Calculated properties

WP2 [C2/m, monoclinic] by LAK -> density of states within about 0.2 eV of the Fermi energy 0.263 states/eV per atom
CuAl3As2S2 [P-4m2, tetragonal], with the lattice vectors of CuAl3As2Se2 by DFT-r2SCAN -> elastic modulus C33 88.32 GPa, elastic modulus C44 47.67 GPa, ν_H 0.216, polycrystalline longitudinal sound velocity 5.676 km/s, speed of sound (shear waves, polycrystal) 3.415 km/s, θ_D from elastic constants 399.9 K
Nb6FeSb2 [P-62m, hexagonal], with the lattice vectors of Zr6FeSb2 by HISS -> theoretical bandgap 0.00 eV
MgVCo4Ga2 [P4/mmm, tetragonal] by DFT-r2SCAN -> formation energy from the elements -0.20 eV atom⁻¹
TiWGe [P4/nmm] by PET-OMat-S (machine-learned potential) -> lowest q = 0 optical phonon frequency ν_opt (minus sign if imaginary) 91.90 cm⁻¹
Ti3Cr2C2N3 [I4mm, tetragonal], at p = 12 GPa by DFT-HSE06 -> theoretical bandgap 0.00 eV
Pb4CdSe5 [R-3m] by PET-MAD-S 1.6 (machine-learned potential) -> volume 28.1 A^3/atom
Nb3CrAl2Si2 [P3m1] by DFT-PBEsol -> lowest q = 0 optical phonon frequency ν_opt (minus sign if imaginary) 104.3 cm⁻¹